Computed values

Q: What does PW91 give for tetragonal Sn₃Zn₂HgP₆ (P4̄m2) (biaxial ε∥ = +2%, (110) plane)?
A: The E_strain is 5.163 meV/atom and the half-trace of the in-plane stress tensor (compression negative) is 1.685 GPa.

Q: What does SevenNet-l3i5 (machine-learned potential) give for rhombohedral Co₂Fe (R3m) (biaxial ε∥ = -1.5%, (101̄0) plane)?
A: The E_strain is 5.435 meV/atom and the half-trace of the in-plane stress tensor (compression negative) is -4.909 GPa.

Q: What does PBE give for 14H-silicon carbide (biaxial ε∥ = +0.75%, (101̄0) plane)?
A: The E_strain is 1.899 meV/atom and the half-trace of the in-plane stress tensor (compression negative) is 3.905 GPa.

Task: estimate the SevenNet-0 (machine-learned potential) result for CaCu5-type Cu₅Gd (under uniaxial strain of +2% in the [112̄0] direction).
Answer: E_strain 1.643 meV/atom and stress along the uniaxial loading direction (positive for tension) 1.730 GPa

Q: What does PET-OMat-S (machine-learned potential) give for hexagonal ordered W₀.₅Mo₀.₅Co₃ (P6̄m2) ((0001) plane strained biaxially by +1%, remaining dimensions unchanged)?
A: The E_strain is 3.980 meV/atom and the half-trace of the in-plane stress tensor (compression negative) is 5.497 GPa.

Q: What does rev-vdW-DF2 give for trigonal Sn₂TiS₅Se (P3m1) (uniaxial strain ∥ [0001]: +2.25%, transverse dimensions constant)?
A: The E_strain is 0.700 meV/atom and the stress along the uniaxial loading direction (positive for tension) is 0.589 GPa.

Task: estimate the PBEsol result for tetragonal strontium aluminum tantalate (P4/mmm) (biaxial ε∥ = -2%, (001) plane).
Answer: E_strain 13.46 meV/atom and half-trace of the in-plane stress tensor (compression negative) -9.040 GPa

Task: estimate the PBEsol result for monoclinic Co₂GeS₂Se (P2₁) (biaxial ε∥ = -1.2%, (010) plane).
Answer: E_strain 5.174 meV/atom and half-trace of the in-plane stress tensor (compression negative) -4.808 GPa

Task: estimate the PBE result for h-MgO (P63/mmc) (-0.8% biaxial strain in the (11-20) plane).
Answer: E_strain 0.918 meV/atom and half-trace of the in-plane stress tensor (compression negative) -1.468 GPa

Task: estimate the MACE-MPA-0 (machine-learned potential) result for tetragonal NbTiO₄ (I4̄m2) (under uniaxial strain of +0.75% in the [100] direction).
Answer: E_strain 0.233 meV/atom and stress along the uniaxial loading direction (positive for tension) 0.831 GPa

Q: What does MACE-MPA-0 (machine-learned potential) give for monoclinic ordered In₀.₇₅Ga₀.₂₅Sb (Cm) (biaxial ε∥ = -1.5%, (001) plane)?
A: The E_strain is 3.113 meV/atom and the half-trace of the in-plane stress tensor (compression negative) is -0.973 GPa.

Q: What does GFN1-xTB (tight binding) give for Pb4SnSe5 (I4/mmm) (+0.8% biaxial strain in the (001) plane)?
A: The E_strain is 2.918 meV/atom and the half-trace of the in-plane stress tensor (compression negative) is 2.267 GPa.

Task: estimate the PET-OMAD-S (machine-learned potential) result for ferroelectric lithium niobate (uniaxial strain ∥ [112̄0]: -1.5%, transverse dimensions constant).
Answer: E_strain 1.524 meV/atom and stress along the uniaxial loading direction (positive for tension) -3.055 GPa

Q: What does PBE give for rhombohedral IGZO (R3m) (biaxial ε∥ = +1.2%, (0001) plane)?
A: The E_strain is 2.438 meV/atom and the half-trace of the in-plane stress tensor (compression negative) is 2.572 GPa.

Task: estimate the PET-OMAD-S (machine-learned potential) result for cubic BiRb₃ (uniaxial strain ∥ [110]: +1.6%, transverse dimensions constant).
Answer: E_strain 0.613 meV/atom and stress along the uniaxial loading direction (positive for tension) 0.275 GPa

Q: What does GFN1-xTB (tight binding) give for trigonal Al₂InBP₄ (P3m1) (uniaxial strain ∥ [0001]: +1.5%, transverse dimensions constant)?
A: The E_strain is 2.443 meV/atom and the stress along the uniaxial loading direction (positive for tension) is 2.559 GPa.